Computed values

Within PET-OMat-S (machine-learned potential), a neutral H_i center in monoclinic Al6TiW (#12) (24-atom cell, μi = μi(pure element)) is found to have a formation energy of 0.51 eV. Within PBE+D3(BJ), monoclinic AlGa2Li3S6 (#5) is found to have a density of 2.825 g/cm³, a mean distance to the nearest neighbour of 2.326 Å, a lattice constant a of 11.23 Å, a lattice constant b of 5.511 Å, a lattice constant c of 7.378 Å and a β of the conventional cell of 102.3 °.